| Compound | Case | Method | Remark | Log10 of the forward rate constant in s⁻¹ (200 °C) | Log10 of the forward rate constant in s⁻¹ (300 °C) | Log10 of the forward rate constant in s⁻¹ (400 °C) | Log10 of the backward rate constant in s⁻¹ (300 °C, per site at unit coverages) |
|---|---|---|---|---|---|---|---|
| reaction Ru(hfac)* → Ru(CF3C(O)CC(CF3)O)* + H* on Ru(0001) | hfac: hexafluoroacetylacetonate | harmonic transition-state theory on optB88-vdW//rev-vdW-DF2 | the same calculation in rev-vdW-DF2 missed its lab check on barriers | 9.6 | 10.2 | 10.7 | 7.7 |